First-principles data

Rb₄ZnSb₂ (rubidium zinc antimonide) (R-3m) by PBEsol => electron band mass 0.23 m₀
Be3Cd2Zn2Se7 (R3m) by PBEsol => electron band mass 0.14 m₀
Pb₂Cd₂SeSTe₂ (Pm) by r2SCAN (remark: doubtful) => electron band mass 0.19 m₀
LuAuOS (Cmme) by TASK => electron band mass 1.68 m₀
NaAlSe₂ (sodium aluminum selenide) (C2) by SCAN => electron band mass 0.37 m₀
Sc2HfO5 (Cmcm) by PBEsol (remark: doubtful) => electron band mass 1.93 m₀
Sr₆SSe₃Te₂ (C2/m) by r2SCAN (remark: doubtful) => electron band mass 0.38 m₀
Al2Ge2O7 (C2/m) by PBEsol => electron band mass 0.34 m₀
Ag₂CaSnCl₆ (silver calcium tin chloride) (R3) by r2SCAN => electron band mass 2.14 m₀
InB₃N₄ (Cm) by LDA => electron band mass 0.38 m₀
MgCu₂SiO₃Se (Cm) by r2SCAN => electron band mass 0.40 m₀
CsRb₅Cl₂Br₄ (C2/m) by vdW-DF2 => electron band mass 0.38 m₀
TiHfPtSe₆ (titanium hafnium platinum selenide) (P312) by vdW-DF2 => electron band mass 1.37 m₀
Cd₈S₂Te₅Se (P1) by PBEsol => electron band mass 0.07 m₀
Cs₅AuO₂Te (P4/mmm) by r2SCAN (remark: doubtful) => electron band mass 1.04 m₀
RhPTe (P2₁3) by r2SCAN => electron band mass 1.76 m₀